{"formula": "lithium trifluoroberyllate (LiBeF3)", "sg": "Cc", "xc": "r2SCAN+rVV10", "heat of formation [eV atom⁻¹]": -3.36, "expt.": "LiBeF3 (phase not stated): formation enthalpy = -394.8 kcal/mol (298 K)"}